Computed values

m-ZrO2 (space group P21/c) with substitutional Y at 6.25% of cation sites and Cl at 3.12% of anion sites (stress-free, one quasi-random Zr30Y2O62Cl2 cell) was studied in HSE06 on r2SCAN+rVV10 geometries (remark: not checked against measurements), where its theoretical band gap (counting any defect levels) equals 5.22 eV.
Within ωB97M-V/SMD//B3LYP-D4, the aqueous cleavage of the Si-O bond of Si(OSiH3)2(CH3)-OSiH3 (a cluster model of a low-k organosilicate) by water (helped by acetic acid) (3 further explicit waters, etchant at 1 mol/L, associative path) (remark: this method missed its lab check; the change with temperature is unreliable) is found to have a ΔG‡ at 80 °C (maximum rise in G from the reactants or any prior minimum) of 108.7 kJ/mol and a log10 of the per-bond transition state theory rate in s⁻¹ at 80 °C in 1 M etchant of -3.2.
Within LDA on r2SCAN+rVV10 geometries, an isolated ZnO(0001) slab of 7 cation planes built from the P6_3mc wurtzite phase (2×2 cell, with 2 × (OH⁻ added on the positive face and H⁺ added on the negative face), doped with 1 Mg for Zn per 36 Å² cell, dopants in the middle layers) (remark: not checked against measurements; sensitive to the arrangement of H; its sign can depend on which middle layer the dopants took) is found to have a ΔE_vac(doped) − ΔE_vac(undoped) with ΔE_vac taken as positive minus negative polar face of 0.02 eV.
The Sn_Hf defect in zircon-type hafnium orthosilicate (charge -1, spin 1/2, about D2d symmetry, nucleus: Si with 4 O at 1.61 to 1.63 Å, 3.65 Å from the atom with the most spin, mean of 4 alike) was studied in HSE (remark: this charge is never the stable one; the isotropic part lacks core polarization), where its isotropic HFCC of ²⁹Si equals -16.1 MHz and its ²⁹Si anisotropic hyperfine parameter b (with A∥ = a + 2b) equals -1.41 MHz.
Within r2SCAN+rVV10, the reaction NH3(g) → NH2* + H* (dissociative adsorption; NH2 goes to the In adatom and H to the N rest atom) at an adatom and the nearest rest atom (bare In and bare N) on clean InN(000-1)-2×2 with In adatoms (1.30 nm² cell) is found to have a product-state bond length of the newly formed N–In bond of 2.06 Å and a product-state bond length of the newly formed H–N bond of 1.02 Å.
Within DD-PBE0 on HSE06 geometries, Sc on Hf's site next to Sc on Hf's site in HfZrO4 in Pc (polar orthorhombic phase, Hf and Zr in alternate (001) planes, charge -1, spin 1/2, about C1 symmetry, nucleus: Sc with 7 O at 2.06 to 2.30 Å, part of the defect, 2.25 Å from the atom with the most spin) (remark: transition-metal guests' couplings missed their lab check; this charge is never the stable one) is found to have an isotropic ⁴⁵Sc hyperfine coupling constant A_iso of -10.8 MHz and a b(⁴⁵Sc) (where A_∥ = a + 2b) of 0.50 MHz.
Within r2SCAN+rVV10//rev-vdW-DF2, the reaction Co(tmeda)Cl2* → Co(tmeda)Cl* + Cl* on Si-terminated CoSi2(111) precovered with 6.1 Co per nm² (1.49 nm² cell, tmeda: tetramethylethylenediamine) (remark: the same calculation in rev-vdW-DF2 missed its lab check on clean surfaces' barriers; an adsorbed state may be short-lived; the saddle has no imaginary mode on a rigid slab; the top lies below the separated reactants or products) is found to have an activation energy (E_a) relative to the adsorbed reactant state of -0.01 eV.
Within HSE, a Si dangling bond (backed by two O and one Si) with added S near the interface of SiO2 on Si(110) (1.4 Å into the amorphous SiO2 from interface 1) (remark: one site in one model; the passivant also bonds to other atoms) is found to have a net spin moment, q = -1 of 0.00 μ_B, a minimum bond length at the S atom (S–Si bond), charge state -1 of 2.071 Å and an intrinsic atomic orbital charge, S atom, q = -1 of -0.49 e.
Within rev-vdW-DF2, dissociation of adsorbed SiBr4 into SiBr3* and Br* on Si-terminated Mo5Si3(110) (remark: this method missed its lab check) is found to have an activation energy (E_a) relative to the adsorbed reactant state of 0.24 eV and a transition-state energy referenced to the vapour-phase reactant of -0.26 eV.
Within HSE06 on r2SCAN geometries, an In atom (with a share of the trapped electrons; neighbours O at 2.28, 2.30, 2.31 and 2.40 Å; nearest metal Ga at 2.81 Å; 3.18 Å from the defect) at interstitial H (charge -1; as a hydroxyl; nearest metals Zn at 2.7 Å, Ga at 2.7 Å, Ga at 2.9 Å, In at 2.9 Å and Ga at 3.2 Å) in amorphous In-Ga-Zn oxide (In:Ga:Zn = 1:3:2) (remark: such values missed their lab check, which had only other elements; a learned potential made the glass; metals trap two of the electrons, and in HSE06 such forms are almost never as stable as charge +1) is found to have an indium-115 quadrupolar coupling C_Q of -176 MHz and an electric-field-gradient (EFG) asymmetry η of 0.18.
Within LAK on r2SCAN geometries, a Zn atom (bonded to 4 O; 3.93 Å from the defect) (the lower in coupling of 2 such) at an O vacancy holding one H (charge +1; as H on metal; the missing O was bonded to 1 Ga and 3 Zn; nearest metals Zn at 1.7 Å, Zn at 2.1 Å, Zn at 2.2 Å, Ga at 3.0 Å and Zn at 3.4 Å) in a-GaZnO (Ga:Zn = 1:5) (remark: such values missed their lab check; a learned potential made the glass) is found to have a nuclear quadrupole coupling constant C_Q of ⁶⁷Zn of -16.1 MHz.
Within r²SCAN, the Ni_Ti defect in Ti2CN in #141 (an ordered alloy) (remark: not checked against measurements) is found to have a dissolution energy of Ni with elemental bulk Ni and Ti as reference states of 4.67 eV.
a 3-atom W cluster on α-cristobalite SiO2(101) with 4.9 Si-H per nm² (lowest flat-lying form) was studied in r2SCAN+rVV10, where its shortest intracluster W–W distance equals 2.26 Å, its shortest distance to a surface H atom equals 2.04 Å, its Bader net charge on the supported cluster (positive = electron-deficient) equals 0.13 e, its Σm_Hirshfeld over the cluster atoms (spin only) equals 0.1 μ_B and its cluster–support adhesion energy, E_adh (gas-phase cluster fixed in the adsorbed geometry as reference, positive for binding) equals 0.94 eV.
the SiH3CH3* → CH3* + SiH3* step on Si-terminated NbSi2(10-12) already holding 3.9 N(CH3)2* per nm² (1.53 nm² cell) was studied in RPBE//rev-vdW-DF2 (remark: the surface itself rearranges; the layer rearranges into a higher form than its reference, and a lower one may exist), where its reverse reaction barrier with respect to separately adsorbed products equals 2.04 eV and its transition-state energy referenced to the vapour-phase reactant equals 3.16 eV.
Within HSE06 on r2SCAN+rVV10 geometries, oxygen-deficient Hf0.5Zr0.5O2 in the antipolar Pbca phase, with 1.56% of oxygen sites empty and no charge compensation (clamped to the polar phase's (001) plane at +2% biaxial strain, in its own lowest orientation, one quasi-random Hf16Zr16O63 cell) (remark: not checked against measurements) is found to have a total energy difference with respect to the Pca2_1 ferroelectric film of -12.6 meV per formula unit.
Li diffusion via vacancies in RuTi in #221 (on Ru's site, paired with a vacancy of Ru, rich limits set by the pure elements or spontaneous vacancies, ignoring other compounds) was studied in optB86b-vdW on r2SCAN geometries (remark: the same calculation in r2SCAN missed its lab check; an upper bound; diffusion in real samples may be far faster), where its activation energy of diffusion with equilibrium vacancies, Ru-rich equals 6.66 eV and its activation energy of diffusion with equilibrium vacancies, Ti-rich equals 5.14 eV.
Within ωB97X-D3(BJ), gaseous Sb(OH)(OiPr)2 (name: hydroxodiisopropoxoantimony) is found to have a Sb partial atomic charge (Hirshfeld) of 0.59 e, a Hirshfeld charge of the hydroxo ligand of -0.20 e, a least positive Hirshfeld charge on one isopropoxo ligand of -0.20 e and a most positive Hirshfeld charge on one isopropoxo ligand of -0.19 e.
Within PBEsol ΔSCF on r2SCAN geometries, Mg on B's site next to a vacancy of N in BN in F-43m (charge 0, atom: B with 3 N at 1.50 to 1.53 Å, 1.7 Å from the defect) (remark: such values missed their lab check, which had only other elements) is found to have an E_B(B 1s) − E_B(B 1s, perfect crystal) of -0.39 eV.
V_O near the a-Al2O3/bixbyite-In2O3(001) interface (0.0 Å into the amorphous Al2O3 from interface 2) was studied in r²SCAN (remark: one site in one model; a metastable level in HSE06; the defect moves or rebonds away from this site; a nearby site is lower; a lower state of another sort isn't counted; the same calculation in HSE06 missed its lab check), where its E_V-referenced ε(+1/0) of bixbyite In2O3 equals 1.56 eV.
The etch step (*N)2Si(OH)2 + H2O(g) → (*N)Si(OH)3 + *NH (H2O breaking the Si-N back bond, with a neighbouring group of the surface as the proton's relay; once the site has reacted with 1 H2O) on β-Si3N4(10-10) (NH2: 4.5 nm⁻², NH: 4.5 nm⁻²) (1.32 nm² cell) was studied in HSE06-D3(BJ)//r2SCAN+rVV10 (remark: r2SCAN+rVV10 missed its lab check on barriers), where its activation energy from the adsorbed state equals 1.92 eV, its E(TS) − E(separated reactants) equals 1.30 eV and its E_a (reverse) equals 1.53 eV.
a free-standing (110) film of 10 cation layers cut from rock salt (Fm-3m) AlN (2×2 cell, with 2 H2O taken up on each face per 46 Å² cell) was studied in LDA on r2SCAN+rVV10 geometries (remark: the same calculation in r2SCAN+rVV10 missed its lab check), where its specific surface energy (mean of both faces, relative to the crystal and free H2O at 0 K) equals 0.32 J/m² and its integral adsorption energy per H2O, starting from the uncovered film (negative for exothermic uptake) equals -4.697 eV.
A Zn atom (bonded to 4 O at 1.90 to 1.99 Å) in amorphous In-Zn oxide (In:Zn = 2:1) (defect-free, quenched sample 7) was studied in r2SCAN with semicore states (remark: such values missed their lab check; a learned potential made the glass), where its nuclear quadrupole coupling constant C_Q of ⁶⁷Zn equals 19.7 MHz.
Interstitial He (He_i) diffusion in palladium (Pd) in #225 (at the highest saddle for diffusion in three dimensions, He next to 4 Pd) was studied in r²SCAN (remark: run without spin, though r2SCAN would give the crystal moments), where its QTAIM atomic charge q(He) equals -0.07 e and its helium atomic volume V from Bader partitioning equals 3.7 Å^3.
A C atom (bonded to 3 H and Ga, and to W of the surface; one of 2 alike) of intact adsorbed GaMe3 on clean (110) surface of tungsten (coverage 0.88 per nm²) was studied in r2SCAN ΔSCF on r2SCAN+rVV10 geometries (remark: its lab check passed, but had no case like this; at best metastable, as a reacted form is lower), where its C 1s core-level binding energy relative to E_F (calibrated against one experimental peak) equals 283.35 eV.